compound & system & functional & E_kin,⊥(SiF) at t = 10.4 fs [eV] & E_kin,⊥(SiF) at t = 20.09 fs [eV] & E_kin,⊥(SiF) at t = 33.67 fs [eV] & E_kin,⊥(SiF) at t = 52.88 fs [eV] & E_kin,⊥(SiF) at t = 70.94 fs [eV] & E_kin,⊥(SiF) at t = 95.08 fs [eV] \\
\hline
(100)-oriented Si slab with a 2×1 reconstruction and every dimer atom singly terminated by F & recoil ejection of SiF from the surface, kick 25° from the outward normal at a random open azimuth to the group SiF as a whole, which has 3 Si-Si bonds to the surface and whose Si lies 1.51 Å below the highest atom, 1.18 nm² cell at 0 K, one trajectory after a recoil of 8.762 eV & r2SCAN molecular dynamics & 6.16 & 4.40 & 2.64 & 1.70 & 1.22 & 0.86 \\